{"compound": "SiSSe", "space_group": "C2/m", "system": "As_{S}, 25% As-doped", "method": "r²SCAN+D3(BJ)", "total magnetization of the cell [μB]": 1, "maximum site-projected spin moment [μB]": 0.376}
{"compound": "cubic spinel CuRh2O4", "system": "F_{O}, 1 of 16 replaced", "method": "vdW-DF", "total magnetization of the cell [μB]": 1.492, "maximum site-projected spin moment [μB]": 0.160}
{"compound": "OsCl4", "space_group": "Cmmm", "system": "neutral Cl vacancy (2-fold site), 30-atom cell", "method": "PBEsol", "total magnetization of the cell [μB]": 1, "maximum site-projected spin moment [μB]": 2.058}
{"compound": "Fe3Al2Si3", "space_group": "P-1", "system": "Ta_{Fe} (12-fold site), 1 of 12 replaced", "method": "r²SCAN+rVV10", "remark": "doubtful", "total magnetization of the cell [μB]": 1, "maximum site-projected spin moment [μB]": 1.154}
{"compound": "Ba2ZnAsSb", "space_group": "P21/m", "system": "Se_{As}, 12.5% Se-doped", "method": "r²SCAN", "remark": "doubtful: the moment doesn't fit the electron count, so bands are partly filled on this k-mesh", "total magnetization of the cell [μB]": 0.822, "maximum site-projected spin moment [μB]": 0.034}
{"compound": "SiSTe", "space_group": "P-1", "system": "Al_{Si}, 1 of 12 replaced", "method": "r²SCAN+D3(BJ)", "remark": "doubtful", "total magnetization of the cell [μB]": 0.999}
{"compound": "Zn2Ti3O8", "space_group": "C2/m", "system": "V_{Ti}^0 (site 1 of 2), supercell size: 26 atoms", "method": "HSE06", "total magnetization of the cell [μB]": 4, "maximum site-projected spin moment [μB]": 0.705}
{"compound": "MnN4H8Cl2", "space_group": "C2/m", "system": "C substituting for N, 1 in 12", "method": "LDA+U", "total magnetization of the cell [μB]": 14, "maximum site-projected spin moment [μB]": 4.590}
{"compound": "Ga4Se3S", "space_group": "P-6m2", "system": "Ga_{Se}^0 (site 3 of 3), supercell size: 48 atoms", "method": "r²SCAN+D3(BJ)", "remark": "doubtful: the moment doesn't fit the electron count, so bands are partly filled on this k-mesh", "total magnetization of the cell [μB]": 0.750, "maximum site-projected spin moment [μB]": 0.111}
{"compound": "RbZn2BO3Br2", "space_group": "R32", "system": "Se substituting for Br, 1 in 8", "method": "optPBE-vdW", "total magnetization of the cell [μB]": 1.004, "maximum site-projected spin moment [μB]": 0.500}
{"compound": "Ca2SnO4", "space_group": "Imma", "system": "vanadium-on-tin substitution, 1 of 4 replaced", "method": "PBEsol", "total magnetization of the cell [μB]": 1, "maximum site-projected spin moment [μB]": 0.795}
{"compound": "Rb2K2OBr2", "space_group": "I4/mmm", "system": "neutral K interstitial, 35-atom cell", "method": "r²SCAN", "remark": "doubtful", "total magnetization of the cell [μB]": 0.489, "maximum site-projected spin moment [μB]": 0.019}
{"compound": "Sr2CoReO6", "space_group": "P21/c", "system": "Co_{Sr}^0, supercell size: 40 atoms", "method": "r²SCAN+rVV10", "remark": "not the ground state; doubtful", "total magnetization of the cell [μB]": 11, "maximum site-projected spin moment [μB]": 2.588}
{"compound": "CsAgPbF6", "space_group": "P312", "system": "Li_{i}^0, supercell size: 27 atoms", "method": "PBEsol", "remark": "doubtful: two programs disagree under PBEsol", "total magnetization of the cell [μB]": 0.998}
{"compound": "BaLa2O4", "space_group": "Cmcm", "system": "P substituting for O (next to 2 Ba and 2 La), 12.5% P", "method": "HSE06", "remark": "doubtful", "total magnetization of the cell [μB]": 0.500, "maximum site-projected spin moment [μB]": 0.309}
{"compound": "low-pressure Mg3BN3", "system": "Mo_{Mg} (4-fold site), 1 of 24 replaced", "method": "PBEsol", "total magnetization of the cell [μB]": 2}
{"compound": "InGa3TeS3", "space_group": "P3m1", "system": "Zn_{Ga} (site 1 of 3), 1 of 12 replaced", "method": "r²SCAN+rVV10", "remark": "doubtful", "total magnetization of the cell [μB]": 0.313, "maximum site-projected spin moment [μB]": 0.028}
{"compound": "Sr3CaS4", "space_group": "P4/mmm", "system": "N substituting for S (next to 6 Sr), 1 in 16", "method": "r²SCAN+D4", "total magnetization of the cell [μB]": 1, "maximum site-projected spin moment [μB]": 0.869}
{"compound": "Ga2GeO5", "space_group": "Pnnm", "system": "C substituting for Ga (5-fold site), 1 in 8", "method": "r²SCAN+D3(BJ)-ATM", "remark": "doubtful", "total magnetization of the cell [μB]": 0.500, "maximum site-projected spin moment [μB]": 0.090}
{"compound": "ScSbO4", "space_group": "C2/c", "system": "V_{Sb}^0, supercell size: 24 atoms", "method": "LAK", "total magnetization of the cell [μB]": 5, "maximum site-projected spin moment [μB]": 1.107}
{"compound": "Mg2ScNbO6", "space_group": "R3", "system": "Ru_{Nb}, 1 of 4 replaced", "method": "TM", "total magnetization of the cell [μB]": 3, "maximum site-projected spin moment [μB]": 1.985}
{"compound": "Sn3S5Se", "system": "Bi substituting for S (site 2 of 2) in a sheet, 1 in 20", "method": "r²SCAN", "total magnetization of the cell [μB]": 1, "maximum site-projected spin moment [μB]": 0.305}
{"compound": "B20 FeSi", "system": "Ir_{Si}, 6.25% Ir-doped", "method": "PBEsol", "total magnetization of the cell [μB]": 5.022, "maximum site-projected spin moment [μB]": 0.587}
{"compound": "Zn3Mo2O9", "space_group": "P21/m", "system": "P substituting for O (site 5 of 7), 1 in 36", "method": "AM05", "total magnetization of the cell [μB]": 1, "maximum site-projected spin moment [μB]": 0.680}